Computed values

| Formula | Symmetry | Functional | Result | measured |
|---|---|---|---|---|
| C<sub>11</sub>H<sub>16</sub>O<sub>5</sub> | P-1, #2 | r2SCAN+rVV10 shifted to the HSE06 gap | refractive index at 589 nm (at 44° from b) 1.56; refractive index at 589 nm (at 39° from c) 1.61; refractive index at 589 nm (at 45° from a) 1.64 | - |
| Sb<sub>2</sub>Se<sub>3</sub> | P2<sub>1</sub>/c, #14 | r2SCAN+rVV10 shifted to the HSE06 gap | refractive index at 589 nm (along b) 3.82; refractive index at 589 nm (at 32° from a) 4.15; refractive index at 589 nm (at 14° from c) 4.43 | Sb2Se3 (amorphous): refractive index 3.285 (at 1550 nm, ellipsometry) |
| La<sub>4</sub>BiSb<sub>2</sub>Te | P2/m, #10 | r2SCAN+rVV10 | mean Bader basin volume (La) 24.7 Å³; mean Bader basin volume (Bi) 46.5 Å³; mean Bader basin volume (Sb) 44.8 Å³; mean Bader basin volume (Te) 44.2 Å³ | - |
| Sc<sub>2</sub>NiPd intermetallic | P4/mmm, #123 | r2SCAN meta-GGA | elastic constant (C11) 178 GPa; elastic constant (C12) 84.3 GPa; elastic constant (C13) 92.4 GPa; elastic constant (C33) 174 GPa; elastic constant (C44) 47.3 GPa; elastic constant (C66) 40.0 GPa | - |
| SrRh<sub>2</sub>GaSi (strontium rhodium gallium silicide) | P4/nmm, #129 | r2SCAN meta-GGA | states at the Fermi level 0.39 per eV per atom | - |
| Pd<sub>8</sub>AlGe<sub>2</sub> (palladium aluminum germanide) | C2/m, #12 | r2SCAN meta-GGA | plasma frequency 4.73 eV; rms Fermi velocity 5.59 ×10⁵ m/s; resistivity times mean free path 12.9 ×10⁻¹⁶ Ω m²; lowest plasma frequency 4.21 eV; highest plasma frequency 5.19 eV; resistivity times mean free path along best axis 11.4 ×10⁻¹⁶ Ω m² | - |
| C<sub>2</sub>H<sub>2</sub>KN<sub>5</sub>O<sub>2</sub> | P2<sub>1</sub>/c, #14 | r2SCAN+rVV10 | elastic constant (C44) 13.1 GPa; elastic constant (C55) 10.5 GPa; elastic constant (C66) 8.7 GPa; elastic constant (C15) 1.7 GPa; elastic constant (C25) -2.2 GPa; elastic constant (C35) 0.3 GPa | - |
| Sr<sub>2</sub>CuTaO<sub>6</sub> (strontium copper tantalum oxide) | C2/m, #12 | r2SCAN meta-GGA | bulk over shear modulus 2.16; longitudinal sound speed 5.31 km/s; transverse sound speed 2.84 km/s; mean sound speed 3.17 km/s; Debye temperature 404 K; minimum lattice thermal conductivity 1.1 W/(m K) | - |